DFT (r2SCAN) run on ordered Mg0.75Cd0.125Zn0.125S in P4/mmm, Bi_{S} center (next to 6 Mg), 1 in 16 finished: ΔE_sub = 5.11 eV
hybrid DFT (HSE06) run on Ta2InSe2S2(100) surface in Imm2, 6.8 Å film (remark: doubtful: the gap is so narrow that the bands may be crossed or inverted) finished: computed band gap E_g = 0.04 eV
MS1 run on Ti3Pt in Pm-3n, Ir substituting for Ti, 1 in 24 (remark: doubtful: it includes the strain energy of another functional's geometry) finished: ΔE_sub = -1.32 eV
DFT (r2SCAN) run on BaNiZnAs2(100) surface in I-4m2, 4.1 Å film finished: E_vac − E_F = 4.20 eV
TASK run on In6GaSb7 in P1, V_{In}^{0} center (site 2 of 6), 28-atom cell finished: computed largest spacing between adjacent energy levels near the Fermi level = 0.381 eV, computed energy gap between occupied and unoccupied states = 0.000 eV
hybrid DFT (HSE06) run on lithium aluminum selenide(110) surface in I-42d, 6.2 Å film finished: average distance from each atom to its closest neighbor = 2.360 Å, film thickness measured between the outermost atomic centers = 4.654 Å, minimum nearest-neighbour distance = 2.241 Å
MS1 run on LuCd8S9 in Cm, close pair (remark: doubtful: it includes the strain energy of another functional's geometry) finished: defect–defect interaction energy (negative if attractive) = 0.426 eV
DFT (PBEsol) run on CsCl-type LuCd(110) surface, 10.2 Å film finished: E_vac − E_F = 3.87 eV